Computed values

Task: estimate the DFT (r2SCAN) result for BeO (P63/m).
Answer: rms displacement at 298 K (Be, c) 0.065 Å, rms displacement at 298 K (Be, perpendicular to c) 0.070 Å, rms displacement at 298 K (O, c) 0.058 Å and rms displacement at 298 K (O, perpendicular to c) 0.064 Å

Q: What does r²SCAN+U give for NbFeCa2O6 (P21/c)?
A: The rms displacement at 298 K (Nb, a) is 0.057 Å, the rms displacement at 298 K (Nb, b) is 0.057 Å, the rms displacement at 298 K (Nb, c) is 0.057 Å, the rms displacement at 298 K (O, a) is 0.079 Å, the rms displacement at 298 K (O, b) is 0.079 Å and the rms displacement at 298 K (O, c) is 0.080 Å.

Task: estimate the r²SCAN+U result for CsCrC2O6 (R-3).
Answer: rms displacement at 298 K (Cs, c) 0.110 Å, rms displacement at 298 K (Cs, perpendicular to c) 0.141 Å, rms displacement at 298 K (Cr, c) 0.098 Å, rms displacement at 298 K (Cr, perpendicular to c) 0.066 Å, rms displacement at 298 K (C, c) 0.098 Å and rms displacement at 298 K (C, perpendicular to c) 0.076 Å

Q: What does DFT (r2SCAN) give for Pt2TlS3 (P-3m1)?
A: The rms displacement at 298 K (Tl, c) is 0.134 Å, the rms displacement at 298 K (Tl, perpendicular to c) is 0.157 Å, the rms displacement at 298 K (Pt, c) is 0.132 Å, the rms displacement at 298 K (Pt, perpendicular to c) is 0.078 Å, the rms displacement at 298 K (S, c) is 0.131 Å and the rms displacement at 298 K (S, perpendicular to c) is 0.092 Å.

Task: estimate the DFT (r2SCAN) result for Hg3AsS4Br (P63mc).
Answer: rms displacement at 298 K (Br, c) 0.148 Å and rms displacement at 298 K (Br, perpendicular to c) 0.159 Å

Q: What does DFT (r2SCAN) give for CuNaPO4 (P212121)?
A: The rms displacement at 298 K (Na, a) is 0.125 Å, the rms displacement at 298 K (Na, b) is 0.122 Å, the rms displacement at 298 K (Na, c) is 0.125 Å, the rms displacement at 298 K (Cu, a) is 0.089 Å, the rms displacement at 298 K (Cu, b) is 0.098 Å and the rms displacement at 298 K (Cu, c) is 0.079 Å.

Q: What does DFT (r2SCAN) give for Cr3GaMn2S8 (R-3m)?
A: The rms displacement at 298 K (S, c) is 0.082 Å and the rms displacement at 298 K (S, perpendicular to c) is 0.083 Å.

Task: estimate the r²SCAN+rVV10 result for NaMn(SCN)3·3H2O (P-3).
Answer: rms displacement at 298 K (O, c) 0.208 Å, rms displacement at 298 K (O, perpendicular to c) 0.173 Å, rms displacement at 298 K (N, c) 0.185 Å, rms displacement at 298 K (N, perpendicular to c) 0.169 Å, rms displacement at 298 K (H, c) 0.297 Å and rms displacement at 298 K (H, perpendicular to c) 0.220 Å

Q: What does DFT (r2SCAN) give for Al3Ni5 (Cmmm)?
A: The rms displacement at 298 K (Ni, a) is 0.071 Å, the rms displacement at 298 K (Ni, b) is 0.067 Å, the rms displacement at 298 K (Ni, c) is 0.067 Å, the rms displacement at 298 K (Al, a) is 0.074 Å, the rms displacement at 298 K (Al, b) is 0.069 Å and the rms displacement at 298 K (Al, c) is 0.066 Å.

Task: estimate the DFT (r2SCAN) result for Hf3CeO8 (P1).
Answer: rms displacement at 298 K (O, a) 0.074 Å, rms displacement at 298 K (O, b) 0.077 Å and rms displacement at 298 K (O, c) 0.074 Å

Task: estimate the DFT (r2SCAN) result for Fe2Ba2OS2F2 (I4/mmm).
Answer: rms displacement at 298 K (Ba, c) 0.093 Å, rms displacement at 298 K (Ba, perpendicular to c) 0.086 Å, rms displacement at 298 K (Fe, c) 0.109 Å, rms displacement at 298 K (Fe, perpendicular to c) 0.094 Å, rms displacement at 298 K (O, c) 0.124 Å and rms displacement at 298 K (O, perpendicular to c) 0.080 Å

Task: estimate the r²SCAN+rVV10 result for AlAuSe2 (Ibam).
Answer: rms displacement at 298 K (Au, a) 0.117 Å, rms displacement at 298 K (Au, b) 0.157 Å, rms displacement at 298 K (Au, c) 0.131 Å, rms displacement at 298 K (Al, a) 0.116 Å, rms displacement at 298 K (Al, b) 0.135 Å and rms displacement at 298 K (Al, c) 0.094 Å